Simulation summary

Q: What does r²SCAN+rVV10 give for lithium magnesium indium sulfide (LiMgInS3) [Imm2]?
A: The net magnetic moment μ is 0.00 μB/atom.

Task: estimate the r²SCAN+rVV10 result for zirconium zinc antimonide (Zr5ZnSb2) [I4/mcm].
Answer: ρ 7.50 g/cc, energy above the convex hull of competing phases -3 meV/atom, cohesive energy 5.34 eV per atom and D(EF) 0.60 per eV per atom

Q: What does r2SCAN meta-GGA give for samarium magnesium hafnium oxide (Sm2MgHfO6) [P21/c]?
A: The G is 84 GPa and the elastic modulus (E) is 214 GPa.

Q: What does DFT (PBEsol) give for yttrium nickel sulfide (Y2Ni2S) [R-3m]?
A: The ρ is 5.84 g/cc, the energy above the convex hull of competing phases is 47 meV/atom and the D(EF) is 0.76 per eV per atom.